DFT results

crystal; symmetry; theory; calculated minimum direct energy gap [eV]; density ρ [g/cm^3]; energy relative to the most stable decomposition products [meV atom⁻¹]; observed
cubic indium phosphide; F-43m; HSE06 hybrid DFT; 1.37; 4.71; -260; band gap 1.42 eV (zincblende, direct), density 4.79 g/cm³ (theoretical density)